Calculated properties

cubic V3PdN (Pm-3m, No. 221) was studied in HSE06 hybrid DFT, where its lowest zone-centre optic mode frequency (negative when imaginary) equals 159.9 cm^-1.